Simulation summary

Task: estimate the SCAN+rVV10 result for wurtz-stannite MgCu2SiS4 (biaxially strained by -3.6% in the (010) plane, cell otherwise fixed).
Answer: energy relative to the unstrained cell 34.26 meV/atom and mean in-plane stress, positive in tension -8.134 GPa

Q: What does PET-OMat-S (machine-learned potential) give for B4P2AsSb (P-4m2, #115)?
A: The lowest optical phonon at the zone centre (negative if imaginary) is 127.3 cm⁻¹, the mean lattice thermal conductivity at 300 K is 178.8 W/(m K), the lattice thermal conductivity across the c axis at 300 K is 216.3 W/(m K), the lattice thermal conductivity along the c axis at 300 K is 103.9 W/(m K) and the mean lattice thermal conductivity at 300 K with a single isotope of each element is 212.2 W/(m K).